According to r2SCAN, the (211) FeIr2Be surface (Fm-3m) has a work function of 4.8 eV. According to r²SCAN+rVV10, AgGeSiTe4 (P21/c) has a formation energy of 0.0 eV per atom. According to r2SCAN, Mn2CoAl (P42/mnm) has a theoretical band gap of 0.0 eV. At the r2SCAN level, Mn3Pd (Pmmn) shows a shear modulus of 60 GPa and a Young's modulus of 150 GPa. According to r²SCAN+rVV10, Zr(CN2)2 (Pbcn) has a formation energy of -0.6 eV per atom. According to r2SCAN, Mn3Cu4Te (Amm2) has a bulk modulus of 93 GPa. At the r2SCAN level, the (110) Mo3Mn surface (Pm-3n) shows a surface energy of 2.9 J/m². According to r2SCAN, Sc6Ge (P-31m) has a largest atomic moment of 0.17 μB, a magnetisation of 0.00 T, a size of the spin polarisation at Fermi level of 0.00 % and a lead of parallel spins over the best other order of -24 meV per magnetic atom. According to r²SCAN+rVV10, La2BiS5 (I4/mmm) has a volume of 24 Å³ per atom. According to r2SCAN, the (10-11) ScOs2BC2 surface (P63/mmc) has a work function of 4.3 eV. According to r2SCAN, RuAl2Ge (Cmcm) (without spin polarization) has a formation energy of -0.4 eV per atom. At the r²SCAN+rVV10 level, Nb3As4 (C2/m) shows a density of 7.76 g/cm³, an energy above competing phases of 19 meV/atom, a cohesive energy of 5.37 eV/atom and a states at Fermi level of 0.20 per eV per atom. According to r²SCAN+rVV10, Ag2Bi2O3 (P-1) has a magnetic moment of 0.0 μB per atom. According to r²SCAN+U, CuMoO4 (C2/c) has a largest atomic moment of 0.71 μB, a magnetisation of 0.12 T and a lead of parallel spins over the best other order of 1 meV per magnetic atom. According to r²SCAN+rVV10, YBiIn2O6 (P3) has a volume of 14 Å³ per atom. According to r2SCAN, KSr5Ti4TaVN12 (P4mm) has a volume of 15 Å³ per atom. According to HSE06, MgTeO4 (P21/c) has a theoretical least direct gap of 3.35 eV. According to r2SCAN, BaCl2F8 (I-4) has a magnetic moment of 0.0 μB per atom. At the r²SCAN+rVV10 level, GaSn2Sb (Pmm2) shows a formation energy of 0.1 eV per atom. At the r²SCAN+rVV10 level, RuVO5 (P-1) shows a magnetic moment of 0.0 μB per atom. At the r²SCAN+rVV10 level, MnRh3Sb4 (Pbam) shows a theoretical band gap of 0.0 eV. At the r²SCAN+rVV10 level, Sn2O4Se (P21) shows a theoretical band gap of 0.9 eV. At the r2SCAN level, Sc2HfNbSi2 (P-4m2) shows a formation energy of -0.7 eV per atom. According to r2SCAN, Ca3RuO5 (Pmma) has a largest atomic moment of 1.14 μB, a magnetisation of 0.00 T and a lead of parallel spins over the best other order of -24 meV per magnetic atom. According to r2SCAN, kesterite Ag2ZnSiS4 has a formation energy of -0.6 eV per atom. At the r²SCAN+rVV10 level, SrVO3F (Pnma) shows a formation energy of -3.2 eV per atom. According to r2SCAN, Pt2IrO6 (Pnnm) (remark: the magnetic order is undecided) has a largest atomic moment of 0.39 μB, a magnetisation of 0.00 T, a size of the spin polarisation at Fermi level of 0.00 % and a lead of parallel spins over the best other order of -3 meV per magnetic atom. At the r²SCAN+rVV10 level, GeSiN2S (P-1) shows a theoretical least direct gap of 1.91 eV. At the r2SCAN level, thiospinel MnSc2S4 shows a bulk modulus of 76 GPa. At the r²SCAN+rVV10 level, Tl4HgPdSe4 (I-4) shows a density of 8.49 g/cm³, an energy above competing phases of 83 meV/atom and a cohesive energy of 2.86 eV/atom. According to r2SCAN, Sc11ZrCo7B16 (P6/mmm) has a formation energy of -0.6 eV per atom. At the r2SCAN level, MgSi5 (P-3m1) shows a density of 2.31 g/cm³, an energy above competing phases of 127 meV/atom, a cohesive energy of 4.10 eV/atom and a states at Fermi level of 0.10 per eV per atom.